According to r2SCAN+rVV10, the etch step *Al + *NH + HCl(g) + H2O(g) → *Al-Cl + *NH-H + H2O(g) (HCl splitting its H-Cl bond over Al and NH, with H2O as the proton's relay) on (10-10) face of AlN with one F adsorbed on each topmost Al site and one H on each topmost N site (0.93 nm² supercell) (remark: so low a frequency is only rough) has a lower limit of the transition-state imaginary vibrational frequency of 84 cm-1.

At the r2SCAN meta-GGA level, an O atom (bonded to 3 Ga; 2.92 Å from the defect) at interstitial H (charge +1; as a hydroxyl; nearest metals Ga at 2.3 Å, Ga at 2.3 Å, Ga at 2.8 Å, Ga at 2.8 Å and Ga at 3.2 Å) in amorphous Ga2O3 (remark: not checked against measurements; a learned potential made the glass; without the cell's charged background, about 0.2 eV higher per unit of positive charge; with the core hole its sign may differ) shows an initial-state chemical shift of the O 1s binding energy from its mean in the defect-free film of 0.46 eV and an O 1s binding energy shift without final-state effects, relative to the same atom in the absence of the defect of 0.20 eV.